Within rev-vdW-DF2, triclinic Ag2InAlS2Se2 (#1) is found to have a heat of formation of -0.59 eV per atom.
Within LDA, rhombohedral YScAl2O6 (#148) (remark: doubtful: it includes the strain energy of another functional's geometry) is found to have a heat of formation of -3.56 eV per atom.
Within rVV10, trigonal Pd3SeS5 (#156) is found to have a heat of formation of -0.30 eV per atom.
Within PET-OMat-S (machine-learned potential), hexagonal Ta2Ti2VN5 (#187) is found to have a heat of formation of -1.32 eV per atom.
Within r2SCAN+SOC, tetragonal W5Mo3 (#115) is found to have a heat of formation of 0.13 eV per atom.
Pb3HfTi2O9 (P4mm) was studied in mBEEF (remark: doubtful: it relaxed to a cell whose proportions differ from the given one's by over 8%), where its heat of formation equals -2.59 eV per atom.
tetragonal LaAuZn2Ga (#107) was studied in vdW-DF3-opt1 (remark: doubtful: it includes the strain energy of another functional's geometry), where its heat of formation equals -0.55 eV per atom.
tetragonal CaFeMnP2 (#119) was studied in PBEsol, where its heat of formation equals -0.91 eV per atom.
Within WC, LiLuC2O6 (R-3) is found to have a heat of formation of -2.19 eV per atom.
Within r2SCAN+SOC, rhombohedral MgZn3S2Te2 (#160) (remark: doubtful: it includes the strain energy of another functional's geometry) is found to have a heat of formation of -0.88 eV per atom.
tetragonal ScPt2Cu (#139) was studied in vdW-DF3-opt2, where its heat of formation equals -0.88 eV per atom.
monoclinic Ge3PbC4 (#6) was studied in PBEsol, where its heat of formation equals 0.88 eV per atom.
trigonal NbMoS3Se (#156) was studied in LDA, where its heat of formation equals -1.08 eV per atom.
Within r2SCAN+rVV10, orthorhombic Sc3Ir2Ag (#65) is found to have a heat of formation of -0.84 eV per atom.
tetragonal Ti3TaIn2 (#123) was studied in PET-MAD-S 1.6 (machine-learned potential), where its heat of formation equals -0.15 eV per atom.
orthorhombic VWRhNi (#47) was studied in PBEsol, where its heat of formation equals -0.20 eV per atom.
monoclinic Ag2MnSiS3Se (#8) was studied in r²SCAN, where its heat of formation equals -0.61 eV per atom.
trigonal Hg3Ga3Te2SeI3 (#157) was studied in rVV10, where its heat of formation equals -0.42 eV per atom.
W2CuRh (Pmm2) was studied in HSE06, where its heat of formation equals 0.13 eV per atom.
Within WC, tetragonal Ag5AuCu2 (#139) (remark: doubtful: it includes the strain energy of another functional's geometry) is found to have a heat of formation of 0.05 eV per atom.
Within PBEsol, tetragonal Mg4TiAg (#123) is found to have a heat of formation of 0.00 eV per atom.
Within PET-MAD-S 1.6 (machine-learned potential), tetragonal HfTiNb2Ge2 (#107) is found to have a heat of formation of -0.63 eV per atom.
H2AlCoO4 (Cm) was studied in rVV10, where its heat of formation equals -1.80 eV per atom.
Within HSE06, cubic PtFe2 (#225) is found to have a heat of formation of 0.03 eV per atom.